Calculated properties

nitrogen on the oxygen site with added fluorine near the interface of a-HfO2 on a-In2O3, 2.3 Å into the amorphous In2O3 from interface 1
functional: hybrid DFT (HSE06)
remark: one site in one model; the glass itself may hold the carrier; includes a wider rearrangement of the stack; this method missed its lab check
transition level above valence band of amorphous In2O3 (+4/+3): 1.71 eV